{"compound": "IrGa contact to 4H-SiC(0001)", "method": "r2SCAN with HSE06 band edges", "remark": "this method failed its lab check", "n-type Schottky barrier height [eV]": 1.44, "p-type Schottky barrier height [eV]": 1.69}
{"compound": "Ti₅Si₃ contact to Ge(111)", "method": "r2SCAN", "interfacial energy σ [J m-2]": 0.60}